Computed values

formula	system	method	remark	isotropic hyperfine coupling constant A$_{iso}$ of the 14N nucleus with the most spin density, charge state +1 [MHz]
N on O's site with added H near the interface of amorphous SiO2 on amorphous InGaZnO4 (model 2)	6.4 Å into the amorphous InGaZnO4 from interface 1	HSE06	one site in one model; this method missed its lab check	28.8